Crystal; Space group; Case; Functional; Remark; Result
alpha-Al₂O₃; R3̄c; Ru interstitial, charge +1, spin 1/2, about Ci symmetry, nucleus: O with 4 Al at 1.89 to 2.13 Å and 1 Ru at 2.08 Å, 2.08 Å from the atom with the most spin, mean of 4 alike; r²SCAN on HSE06 geometries; -; net spin on the atom (in its Voronoi cell) 0.003 electrons
the reaction Al(N(CH3)2)3I* → Al(N(CH3)2)3* + I* on Al-terminated D023-ZrAl3(110); -; -; optB88-vdW//rev-vdW-DF2; this method puts whole depositions too far uphill; reaction energy (each species adsorbed separately) -0.56 eV
layered hexagonal (held flat) AlN with Mg on 16.7% of the cation sites and Si on 16.7% of the cation sites; -; clamped to the wurtzite phase's (0001) plane at -3% biaxial strain, one quasi-random Al32Mg8Si8N48 cell; PBEsol; not checked against measurements; energy relative to the wurtzite film 614.9 meV per formula unit
bare Cu(110) surface; -; "Cl atom (in ClH2Si; bonded to Si) of the adsorbed product of the step SiH2Cl2 → SiH2Cl* + Cl*, adsorbed at an areal density of 0.93/nm²"; r²SCAN+rVV10; the product may have lower forms; "bond length Cl-Si 2.08 Å; height above the adsorbate-free surface's top heavy atom 2.9 Å"